Q: What does PBEsol on rescaled r²SCAN geometries give for Br at a vacancy trap on the Ta sublattice of NTa (P-6m2, no. 187) (Br coordinated by 6 N and 7 Ta) (remark: not checked against measurements; the small cell strains the interstitial, raising its energy)?
A: The ZPE-uncorrected E_bind(Br_i–vacancy) with attraction taken as positive is 7.71 eV and the Br–vacancy binding energy (relative to interstitial Br, positive for attraction, with r2SCAN ZPE correction) is 7.73 eV.

Task: estimate the RPBE on rescaled r²SCAN geometries result for Br at a vacancy trap on the N sublattice of NW (Pm-3m, no. 221) (Br coordinated by 4 W and 8 N) (remark: not checked against measurements; the lowest interstitial has a host atom off its site, which may take a high barrier to reach; in the undisturbed crystal it would dissolve less, bind to vacancies much more strongly and perhaps move faster; the small cell strains the interstitial, raising its energy; the small cell strains the trapped impurity, raising its energy).
Answer: ZPE-uncorrected E_bind(Br_i–vacancy) with attraction taken as positive 2.82 eV and Br–vacancy binding energy (relative to interstitial Br, positive for attraction, with r2SCAN ZPE correction) 2.82 eV